Calculated properties

Task: estimate the r²SCAN result for TiV2Mo6 [C2/m].
Answer: density of electronic states at εF 0.63 per eV per atom